Y6MnSn2 in P-62m, hexagonal, (10-10) facet, 14.0 Å film
functional: PBEsol
work function: 3.19 eV

Pd5Zn2Al in I4/mmm, (100) surface, 4.0 Å film
functional: HSE06
remark: doubtful
work function: 4.50 eV

PoSbBr in P3m1, trigonal, two-dimensional crystal, 4 layers
functional: HISS+SOC
remark: doubtful
work function: 6.75 eV

CaPtPdGa2 in P4/nmm, tetragonal, (100) facet, 4.1 Å film
functional: PBEsol
work function: 3.78 eV